| Compound | Space group | Method | Atomic volume [Å3/atom] |
|---|---|---|---|
| ZrCo3Al2 | P4/mmm | LDA | 12.3 |